Task: estimate the r2SCAN meta-GGA result for BaPtSn2Ge (I4mm).
Answer: states at the Fermi level per eV per atom of its element (Ba 5d) 0.20, states at the Fermi level per eV per atom of its element (Pt 5d) 0.19, states at the Fermi level per eV per atom of its element (Sn 5s) 0.054, states at the Fermi level per eV per atom of its element (Sn 5p) 0.25, states at the Fermi level per eV per atom of its element (Ge 4s) 0.017 and states at the Fermi level per eV per atom of its element (Ge 4p) 0.34